DFT results

With PBEsol on HSE06 geometries, we obtain for interstitial H (charge +1; 2.0 Å into the amorphous SiO2 from the interface; nearest its centre are H at 0.0 Å, O at 1.0 Å and Si at 2.3 Å) in a stack of all-amorphous Hf₀.₅Zr₀.₅O₂-on-SiO₂ stack (remark: atoms' shifts narrowly missed their lab check; one small model of the interface) an initial-state O 1s binding-energy shift caused by the defect (mean over 2 atoms 3.1 Å from the defect's centre) of 0.33 eV, an initial-state O 1s binding-energy shift caused by the defect (one atom 3.3 Å from the defect's centre, the 4th highest in value of 4 sorts there) of 0.32 eV, an initial-state O 1s binding-energy shift caused by the defect (one atom 3.3 Å from the defect's centre, the 3rd highest in value of 4 sorts there) of 0.40 eV, an initial-state O 1s binding-energy shift caused by the defect (one atom 3.3 Å from the defect's centre, the 2nd highest in value of 4 sorts there) of 0.51 eV, an initial-state O 1s binding-energy shift caused by the defect (one atom 3.3 Å from the defect's centre, the highest in value of 4 sorts there) of 0.61 eV and an initial-state Si 2p binding-energy shift caused by the defect (one atom 3.4 Å from the defect's centre, the lower in value of 2 sorts there) of 0.20 eV.
Calculations on interstitial H (charge -1; 1.2 Å into the amorphous SiO2 from the interface; nearest its centre are H at 0.0 Å, O at 1.0 Å and C at 1.7 Å) in a stack of SiO₂ on a 4H-SiC(11̄00) substrate with PBEsol on HSE06 geometries (remark: atoms' shifts narrowly missed their lab check; one small model of the interface; its carriers may lie in a trap of the stack's own; the H stays a proton, with its electrons on the stack's own atoms) yield an initial-state O 1s binding-energy shift caused by the defect (one atom 2.9 Å from the defect's centre) of -0.41 eV, an initial-state C 1s binding-energy shift caused by the defect (one atom 3.0 Å from the defect's centre) of -0.50 eV, an initial-state Si 2p binding-energy shift caused by the defect (one atom 3.0 Å from the defect's centre) of -0.91 eV, an initial-state O 1s binding-energy shift caused by the defect (one atom 3.1 Å from the defect's centre) of -0.78 eV, an initial-state Si 2p binding-energy shift caused by the defect (one atom 3.3 Å from the defect's centre) of -0.62 eV and an initial-state O 1s binding-energy shift caused by the defect (one atom 3.4 Å from the defect's centre, the lower in value of 2 sorts there) of -0.82 eV.
Calculations on interstitial O (charge 0; 2.9 Å into the amorphous Al2O3 from the interface; nearest its centre are O at 0.0 Å, O at 1.5 Å and Al at 2.1 Å) in a stack of all-amorphous Al₂O₃-on-InGa₃Zn₂O₈ stack with PBEsol on HSE06 geometries (remark: atoms' shifts narrowly missed their lab check; one small model of the interface; includes a wider rearrangement of the stack) yield an initial-state O 1s binding-energy shift caused by the defect (one atom 1.5 Å from the defect's centre) of 2.80 eV, an initial-state Al 2p binding-energy shift caused by the defect (one atom 2.1 Å from the defect's centre, the 3rd highest in value of 3 sorts there) of -0.15 eV, an initial-state Al 2p binding-energy shift caused by the defect (one atom 2.1 Å from the defect's centre, the 2nd highest in value of 3 sorts there) of -0.03 eV, an initial-state Al 2p binding-energy shift caused by the defect (one atom 2.1 Å from the defect's centre, the highest in value of 3 sorts there) of 0.30 eV, an initial-state O 1s binding-energy shift caused by the defect (one atom 2.3 Å from the defect's centre) of -0.49 eV and an initial-state O 1s binding-energy shift caused by the defect (one atom 2.5 Å from the defect's centre) of -0.24 eV.
Calculations on an O vacancy with added 2 H (charge +2; 0.6 Å into the amorphous Al2O3 from the interface; nearest its centre are H at 0.8 Å, H at 1.5 Å and Al at 2.1 Å) in a stack of β-phase Ga₂O₃(2̄01) with an amorphous Al₂O₃ overlayer with PBEsol on HSE06 geometries (remark: atoms' shifts narrowly missed their lab check; one small model of the interface; the glass has partly ordered; atoms move off their sites) yield an initial-state O 1s binding-energy shift caused by the defect (one atom 4.2 Å from the defect's centre) of 0.41 eV.
With PBEsol on r2SCAN geometries, we obtain for Al on Zr's site (2.4 Å into the monoclinic ZrO2(010) from the electrode's outer plane; nearest its centre are Al at 0.0 Å, O at 1.8 Å and O at 1.9 Å) in a stack of metal-insulator-metal stack of monoclinic (010) ZrO₂ with (001) TiN electrodes (remark: atoms' shifts narrowly missed their lab check; one small model of the interface; the stack has a lower, rebuilt form; includes a wider rearrangement of the stack; the stack's own moments are left out) an initial-state O 1s binding-energy shift caused by the defect (one atom 3.7 Å from the defect's centre) of 0.01 eV, an initial-state N 1s binding-energy shift caused by the defect (one atom 3.7 Å from the defect's centre) of -0.03 eV and an initial-state Zr 3d binding-energy shift caused by the defect (one atom 3.8 Å from the defect's centre) of -0.11 eV.
Calculations on an O vacancy (charge +1; spin moment 1 μB; 2.6 Å into the amorphous Al2O3 from the interface; nearest its centre are Al at 1.8 Å, O at 2.0 Å and O at 2.3 Å) in a stack of all-amorphous Al₂O₃-on-SiO₂ stack with PBEsol on HSE06 geometries (remark: atoms' shifts narrowly missed their lab check; one small model of the interface) yield an initial-state O 1s binding-energy shift caused by the defect (one atom 3.2 Å from the defect's centre, the higher in value of 2 sorts there) of 0.72 eV, an initial-state Al 2p binding-energy shift caused by the defect (one atom 3.4 Å from the defect's centre, the lower in value of 2 sorts there) of 0.25 eV, an initial-state Al 2p binding-energy shift caused by the defect (one atom 3.4 Å from the defect's centre, the higher in value of 2 sorts there) of 0.45 eV, an initial-state O 1s binding-energy shift caused by the defect (one atom 3.4 Å from the defect's centre, the lower in value of 2 sorts there) of 0.19 eV and an initial-state O 1s binding-energy shift caused by the defect (one atom 3.4 Å from the defect's centre, the higher in value of 2 sorts there) of 0.36 eV.
With PBEsol on HSE06 geometries, we obtain for an O vacancy with added N (charge -1; 0.9 Å into the amorphous InGaZn4O7 from the interface; nearest its centre are N at 0.0 Å, Al at 1.9 Å and Ga at 1.9 Å) in a stack of all-amorphous Al₂O₃-on-InGaZn₄O₇ stack (remark: atoms' shifts narrowly missed their lab check; one small model of the interface) an initial-state O 1s binding-energy shift caused by the defect (one atom 2.9 Å from the defect's centre) of -0.36 eV, an initial-state O 1s binding-energy shift caused by the defect (one atom 3.0 Å from the defect's centre) of -0.50 eV, an initial-state O 1s binding-energy shift caused by the defect (one atom 3.1 Å from the defect's centre, the lower in value of 2 sorts there) of -0.39 eV, an initial-state O 1s binding-energy shift caused by the defect (mean over 2 atoms 3.1 Å from the defect's centre, the higher in value of 2 sorts there) of -0.30 eV, an initial-state O 1s binding-energy shift caused by the defect (one atom 3.2 Å from the defect's centre) of -0.39 eV and an initial-state O 1s binding-energy shift caused by the defect (one atom 3.3 Å from the defect's centre) of -0.30 eV.
Calculations on interstitial H (charge +1; 3.4 Å into the amorphous SiO2 from the interface at the N face (000-1) of GaN; nearest its centre are H at 0.0 Å, O at 1.0 Å and Si at 2.3 Å) in a stack of SiO2 on the polar faces of GaN with PBEsol on HSE06 geometries (remark: atoms' shifts narrowly missed their lab check; one small model of the interface) yield an initial-state O 1s binding-energy shift caused by the defect (one atom 3.0 Å from the defect's centre) of 0.60 eV, an initial-state O 1s binding-energy shift caused by the defect (one atom 3.1 Å from the defect's centre) of 0.75 eV, an initial-state Si 2p binding-energy shift caused by the defect (mean over 2 atoms 3.2 Å from the defect's centre) of 0.59 eV, an initial-state O 1s binding-energy shift caused by the defect (one atom 3.2 Å from the defect's centre) of 1.00 eV, an initial-state O 1s binding-energy shift caused by the defect (one atom 3.4 Å from the defect's centre) of 1.19 eV and an initial-state O 1s binding-energy shift caused by the defect (one atom 3.7 Å from the defect's centre) of 0.60 eV.
Calculations on a Ge dangling bond (backed by three Ge) (charge -1; 1.1 Å into the Ge from the interface; nearest its centre are Ge at 0.0 Å, Ge at 2.5 Å and Ge at 2.6 Å) in a stack of GeO₂-covered Ge(001) with PBEsol on HSE06 geometries (remark: atoms' shifts narrowly missed their lab check; one small model of the interface) yield an initial-state O 1s binding-energy shift caused by the defect (one atom 3.3 Å from the defect's centre) of -0.11 eV, an initial-state O 1s binding-energy shift caused by the defect (one atom 3.9 Å from the defect's centre) of -0.16 eV, an initial-state Ge 2p binding-energy shift caused by the defect (mean over 2 atoms 4.0 Å from the defect's centre) of -0.25 eV, an initial-state Ge 2p binding-energy shift caused by the defect (one atom 4.1 Å from the defect's centre, the lower in value of 2 sorts there) of -0.23 eV, an initial-state Ge 2p binding-energy shift caused by the defect (one atom 4.1 Å from the defect's centre, the higher in value of 2 sorts there) of -0.16 eV and an initial-state Ge 2p binding-energy shift caused by the defect (mean over 2 atoms 4.2 Å from the defect's centre, the lower in value of 2 sorts there) of -0.24 eV.
With PBEsol on HSE06 geometries, we obtain for a Si dangling bond (backed by two Si and one Ge, a model of the Pb1 centre) with added OH (charge 0; 0.2 Å into the amorphous SiO2 from the interface; nearest its centre are O at 0.5 Å, H at 1.0 Å and Si at 1.3 Å) in a stack of SiO₂/Si₀.₇₅Ge₀.₂₅(001) strained to Si (remark: atoms' shifts narrowly missed their lab check; one small model of the interface; the alloy is an ordered stand-in) an initial-state O 1s binding-energy shift caused by the defect (one atom 3.5 Å from the defect's centre, the higher in value of 2 sorts there) of -0.04 eV, an initial-state O 1s binding-energy shift caused by the defect (one atom 3.9 Å from the defect's centre) of -0.01 eV, an initial-state O 1s binding-energy shift caused by the defect (one atom 4.2 Å from the defect's centre) of -0.02 eV, an initial-state O 1s binding-energy shift caused by the defect (one atom 4.3 Å from the defect's centre) of 0.09 eV, an initial-state O 1s binding-energy shift caused by the defect (one atom 4.6 Å from the defect's centre) of 0.10 eV and an initial-state Si 2p binding-energy shift caused by the defect (one atom 4.6 Å from the defect's centre) of 0.03 eV.
With PBEsol on HSE06 geometries, we obtain for an O vacancy (charge +2; 5.1 Å into the amorphous Al2O3 from the interface; nearest its centre are O at 1.5 Å, Al at 1.9 Å and Al at 2.1 Å) in a stack of all-amorphous HfO₂-on-Al₂O₃ stack (remark: atoms' shifts narrowly missed their lab check; one small model of the interface; includes a wider rearrangement of the stack) an initial-state O 1s binding-energy shift caused by the defect (one atom 1.5 Å from the defect's centre) of 1.51 eV, an initial-state Al 2p binding-energy shift caused by the defect (one atom 1.9 Å from the defect's centre) of 0.75 eV, an initial-state Al 2p binding-energy shift caused by the defect (one atom 2.1 Å from the defect's centre) of 1.00 eV, an initial-state O 1s binding-energy shift caused by the defect (one atom 2.4 Å from the defect's centre) of 1.26 eV, an initial-state O 1s binding-energy shift caused by the defect (one atom 2.5 Å from the defect's centre, the lower in value of 2 sorts there) of 0.56 eV and an initial-state O 1s binding-energy shift caused by the defect (one atom 2.5 Å from the defect's centre, the higher in value of 2 sorts there) of 1.52 eV.
Calculations on an O vacancy (4.1 Å into the amorphous SiO2 from the electrode's outer plane; nearest its centre are Si at 1.3 Å, Si at 1.5 Å and O at 2.4 Å) in a stack of amorphous layers of HfO₂ and SiO₂ between TiN(001) contacts with 1.7 × 10¹⁴ cm⁻² of additional oxygen with PBEsol on r2SCAN geometries (remark: atoms' shifts narrowly missed their lab check; one small model of the interface; the stack has a lower, rebuilt form) yield an initial-state O 1s binding-energy shift caused by the defect (one atom 2.8 Å from the defect's centre) of -0.11 eV, an initial-state Si 2p binding-energy shift caused by the defect (one atom 3.3 Å from the defect's centre) of -0.15 eV, an initial-state Si 2p binding-energy shift caused by the defect (one atom 3.7 Å from the defect's centre, the lower in value of 2 sorts there) of -0.01 eV, an initial-state Si 2p binding-energy shift caused by the defect (one atom 3.7 Å from the defect's centre, the higher in value of 2 sorts there) of 0.07 eV, an initial-state O 1s binding-energy shift caused by the defect (mean over 2 atoms 4.0 Å from the defect's centre) of -0.07 eV and an initial-state O 1s binding-energy shift caused by the defect (one atom 4.1 Å from the defect's centre) of 0.01 eV.